Calculated properties

GdNi2O4 (I4_1/a, tetragonal), Zn_Ni, on 1 of 8 sublattice sites; DFT (PBEsol); density of states within about 0.4 eV of the Fermi level 0.638 states/eV per atom; spin polarisation near the Fermi level -44.25 %; net spin moment of the cell 31.99 μB; largest spin moment on one atom 6.864 μB
A15 V3Ge (Pm-3n, cubic), As_V, on 1 of 24 sublattice sites; r2SCAN meta-GGA; density of states within about 0.4 eV of the Fermi level 0.916 states/eV per atom
RuPt2 (I4/mmm, tetragonal), H_i^×, simulation box of 27 atoms; HSE06 hybrid DFT; density of states within about 0.4 eV of the Fermi level 0.912 states/eV per atom
V8GaC4 (P-1, triclinic); r²SCAN-L; density of states within about 0.4 eV of the Fermi level 0.692 states/eV per atom
NbPtS2Te2, isolated sheet; WC; density of states within about 0.4 eV of the Fermi level 0.503 states/eV per atom
Ca4MgGa3 (P4/mmm, tetragonal), Ge_Ga (site 1 of 3), on 1 of 12 sublattice sites; DFT (PBEsol); density of states within about 0.4 eV of the Fermi level 0.477 states/eV per atom
Ba3Sr2Al5Sn (P-6m2, hexagonal), Vac_Sr^×, simulation box of 33 atoms; HSE06 hybrid DFT; density of states within about 0.4 eV of the Fermi level 0.383 states/eV per atom
AlB2-type CrB2, Be_Cr, on 1 of 8 sublattice sites; r²SCAN+rVV10; density of states within about 0.4 eV of the Fermi level 0.348 states/eV per atom; spin polarisation near the Fermi level 45.80 %; net spin moment of the cell 12.29 μB; largest spin moment on one atom 1.959 μB